{"compound": "Cu9Ga2Zn", "space_group": "P4/mmm, no. 123", "system": "Zn_Cu^0 (site 3 of 4), 48-atom supercell", "method": "r²SCAN", "N(E) within ~0.4 eV of E_F [states/eV per atom]": 0.269}
{"compound": "Zr5Sn3N", "space_group": "P63/mcm", "system": "neutral Zr interstitial, 36-atom cell", "method": "PBEsol", "N(E) within ~0.4 eV of E_F [states/eV per atom]": 0.531}
{"compound": "La4YSe5", "space_group": "I4/mmm", "system": "(110) surface, 6.0 Å film", "method": "r²SCAN", "N(E) within ~0.2 eV of E_F [states/eV per atom]": 0.401}
{"compound": "As5Ga4In2P", "space_group": "Cm, no. 8", "system": "v_Ga^0 (site 3 of 4), vs. pure elements, 36 atoms/cell", "method": "r²SCAN", "defect formation energy [eV]": 4.0}